DFT results

| Crystal | Symmetry | System | Functional | Result |
|---|---|---|---|---|
| monoclinic Ge₅Te₆ | C2/c, monoclinic | temperature: 300 | r²SCAN | κph ∥ c (300 K, BTE, r2SCAN) 0.50 W/mK |
| ZnIn5S8 | F-43m | - | GGA-PBEsol | volume per atom 22.4 Å3/atom |
| CaPb2O3 | Pnma | - | r2SCAN's bands fitted to HSE06's (with spin-orbit coupling) | E_CBM − E_VBM of the bands used (HSE06+SOC) 2.39 eV |
| monoclinic Li₅SbO₅ | C2/m, monoclinic | - | HSE | calculated VBM–CBM gap 4.96 eV |
| Sc2SnTe4 | C2/m | - | r²SCAN | density 5.26 g cm⁻³; ΔE vs. competing phases 35 meV per atom; cohesion energy 3.98 eV atom⁻¹ |
| Mg4HgS5 | Cmc21 | temperature: 300 | r²SCAN | κph ∥ c (300 K, BTE, r2SCAN) 5.19 W/mK |
| L10 MnPd | P4/mmm | (212) surface | r²SCAN | WF 4.22 eV |
| rhombohedral BiSb₃Te₆ | R3m, rhombohedral | temperature: 600, bands: hse06, carriers: electrons, doping: 19 | phonons at Γ and the response to a field (r2SCAN+rVV10) | εs (AMSET input) 129.9; effective polar optical phonon energy 17 meV |